A Nb(W) center (next to 6 Te) in ordered WS0.5Te1.5 [P-3m1] (25% Nb substitution) was studied in r2SCAN+rVV10, where its net spin magnetic moment per cell equals 0.957 μ_B and its largest atomic spin magnetic moment equals 0.505 μ_B. Within BEEF-vdW, a neutral Cu(i) center in MnAt2 [C2/m] (36-atom simulation cell) (remark: doubtful) is found to have a net spin magnetic moment per cell of 0.004 μ_B and a largest atomic spin magnetic moment of 4.360 μ_B. A Mg(Si) center in CuSiO3 [Pmma] (25% Mg substitution) was studied in rVV10 (remark: not the ground state), where its net spin magnetic moment per cell equals 2 μ_B and its largest atomic spin magnetic moment equals 0.314 μ_B. Within r2SCAN+D3(BJ)-ATM, a Sn(V) center in scheelite-type LuVO4 (1 out of 4) is found to have a net spin magnetic moment per cell of 1 μ_B and a largest atomic spin magnetic moment of 0.145 μ_B. Within LAK, a Nb(Sn) center in rock-salt SnSe [Fm-3m] (25% Nb substitution) is found to have a net spin magnetic moment per cell of 3.031 μ_B and a largest atomic spin magnetic moment of 2.189 μ_B. A neutral Al interstitial in Ga4Al3As7 [Imm2] (28-atom cell) was studied in HSE (remark: doubtful), where its net spin magnetic moment per cell equals 0.000 μ_B and its largest atomic spin magnetic moment equals 0.000 μ_B. A Si(Al) center in CsAlSe2 [Ama2] (1 out of 8) was studied in GGA-PBEsol, where its net spin magnetic moment per cell equals 1 μ_B and its largest atomic spin magnetic moment equals 0.218 μ_B. Within LDA, a Bi(Ti) center in K2HTiF7 [P21/m] (1 out of 4) is found to have a net spin magnetic moment per cell of 1 μ_B and a largest atomic spin magnetic moment of 0.362 μ_B. Within BLYP, a neutral N vacancy (3-fold site) in LaZn3N3 [P63/mmc] (42-atom cell) (remark: doubtful: the moment doesn't fit the electron count, so bands are partly filled on this k-mesh) is found to have a net spin magnetic moment per cell of 0.871 μ_B and a largest atomic spin magnetic moment of 0.173 μ_B. Within BLYP, a Fe(Zn) center in wurtzite ZnTe [P63mc] (5.56% Fe substitution) is found to have a net spin magnetic moment per cell of 4 μ_B and a largest atomic spin magnetic moment of 3.383 μ_B. Within rSCAN, a neutral v(Ge) center in HfGeSiN4 [I212121] (28-atom simulation cell) (remark: doubtful: the cell, or its vacuum, may be too small for this result) is found to have a net spin magnetic moment per cell of 2 μ_B and a largest atomic spin magnetic moment of 0.502 μ_B. Within r2SCAN+rVV10, a neutral N(C) center in KNiAu3C6N6 [P312] (34-atom simulation cell) is found to have a net spin magnetic moment per cell of 3 μ_B and a largest atomic spin magnetic moment of 1.704 μ_B. An I(S) center (site 2 of 2) in rhombohedral MoS2 (1 out of 32) was studied in GAM, where its net spin magnetic moment per cell equals 0.999 μ_B and its largest atomic spin magnetic moment equals 0.217 μ_B. Within AM05, P substituting for O (3-fold site) in Mg2BiAsO6 [Cmcm] (8.33% P) (remark: doubtful: the k-mesh, or the interpolation on it, may be too coarse) is found to have a net spin magnetic moment per cell of 0.500 μ_B and a largest atomic spin magnetic moment of 0.150 μ_B. A Lu(Ba) center (site 2 of 2) in Ba4NiSbO8 [P2/m] (1 out of 8) was studied in TASK, where its net spin magnetic moment per cell equals 3.001 μ_B and its largest atomic spin magnetic moment equals 1.379 μ_B. Within GGA-PBEsol, an Au(Cd) center (site 1 of 2) in ordered Cd0.75Zn0.25O [Pmn21] (1 out of 12) (remark: doubtful: the moment doesn't fit the electron count, so bands are partly filled on this k-mesh) is found to have a net spin magnetic moment per cell of 0.781 μ_B and a largest atomic spin magnetic moment of 0.169 μ_B.